First-principles data

amorphous InGaZnO4, O atom (bonded to 2 In, 1 Ga and 1 Zn; 2.31 Å from the defect) at interstitial H (charge +1; as a hydroxyl; nearest metals Zn at 2.4 Å, Ga at 2.5 Å, In at 2.8 Å, In at 2.9 Å and Zn at 2.9 Å); HSE06 on r²SCAN geometries (remark: such values missed their lab check; a learned potential made the glass; includes a lasting rearrangement of the glass); C_Q (e²qQ/h) of ¹⁷O: -3.57 MHz
the gas-phase dissociative electron attachment e⁻ + SnOCl → SnCl⁻ + O; ωB97M-V//ωB97X-D3(BJ) (remark: not checked against measurements); thermochemical threshold at 0 K: 2.07 eV
gaseous SiCl3(StBu), name: (tert-butanethiolato)trichlorosilane; binary-encounter-Bethe (BEB) theory on Hartree-Fock orbitals with an ωB97M-V threshold (remark: not checked against measurements); total EI cross section (10 eV): 0.108 Å²; total EI cross section (12 eV): 0.520 Å²; total EI cross section (15 eV): 2.57 Å²; total EI cross section (20 eV): 8.29 Å²; total EI cross section (30 eV): 16.6 Å²; total EI cross section (50 eV): 23.5 Å²
gas-phase reaction SnH2(PH3) → SnH2 + PH3; r²SCAN-D4//PBE0-D3(BJ) (remark: not checked against measurements); bond dissociation enthalpy, ΔH_298: 75.3 kJ mol⁻¹